DFT results

Q: What does DFT-HSE06 give for CaCoO10Si4 (Ccce)?
A: The computed direct gap Eg^dir is 4.72 eV.

Task: estimate the r2SCAN+rVV10 result for FrTlS4 (P1).
Answer: ΔHf -0.51 eV/atom

Q: What does DFT-r2SCAN give for IrK2Nd2O7 (R-3c)?
A: The bulk modulus B is 86 GPa.

Q: What does r2SCAN+rVV10 give for As2ClSe2 (P-1)?
A: The electric field gradient Vzz at Cl is 25.1 ×10²¹ V/m², the electric field gradient asymmetry η at the chlorine nucleus is 0.06, the magnitude of CQ(Cl) is 49.6 MHz and the highest Cl NQR frequency is 24.8 MHz.

Q: What does r2SCAN+rVV10 give for NH4Zn(NH3)PO4 (P21/c)?
A: The average QTAIM charge of Zn is 1.34 e, the average QTAIM charge of P is 3.86 e, the average QTAIM charge of O is -1.53 e, the average QTAIM charge of N is -1.23 e and the average QTAIM charge of H is 0.48 e.

Q: What does r2SCAN+rVV10 give for InBi (P4/nmm)?
A: The CIE 1976 lightness is 88, the a* is -1, the b* (CIELAB color) is 10 and the C* value in CIELAB color space is 10.

Task: estimate the DFT-r2SCAN result for AlGa2GeSr (Imm2).
Answer: CIE 1976 lightness 83, a* -1, b* (CIELAB color) 0.00 and C* value in CIELAB color space 1

Task: estimate the DFT-r2SCAN result for GeRhTa (Pnma).
Answer: stiffness coefficient c11 340 GPa, stiffness coefficient c12 194 GPa, stiffness coefficient c13 155 GPa, stiffness coefficient c22 320 GPa, stiffness coefficient c23 188 GPa and stiffness coefficient c33 396 GPa